{"formula": "ordered Sr0.5Ca0.5FeO3", "sg": "P4/mmm", "xc": "LAK", "magnetic moment per atom [Bohr magnetons per atom]": 0.79}
{"formula": "MgSiBi2", "sg": "P3m1", "xc": "PBEsol", "enthalpy of formation [eV per atom]": 0.26}
{"formula": "Y2GaAlO6", "sg": "Cm", "xc": "PBEsol", "average distance from the Y site to its 6 nearest neighbors [Å]": 2.263}
{"formula": "NaPF4", "sg": "R-3m", "xc": "PET-MAD-S 1.6+D3(BJ) (machine-learned potential)", "enthalpy of formation [eV per atom]": -2.15}